Calculated properties

- monoclinic Nb$_{3}$Se$_{5}$Br$_{7}$ (P2$_{1}$/m): HSE06, with r²SCAN's spin-orbit correction calculated bandgap of the photodiode absorber 1.89 eV
- K2NiF4-type CaNdAlO$_{4}$ (I4mm): HSE06, without spin-orbit coupling (remark: 4f levels left out) calculated bandgap of the photodiode absorber 4.61 eV
- α-quartz SiO2 (P3221): HSE06, without spin-orbit coupling calculated bandgap of the photodiode absorber 7.78 eV
- brownmillerite-type C2A, wavelength: 193, thickness: 2000, diameter: 80, bias: 5, gap: HSE06, bands: semilocal, electron mobility: 18: HSE06, without spin-orbit coupling (remark: with an input set by hand) calculated bandgap of the photodiode absorber 5.31 eV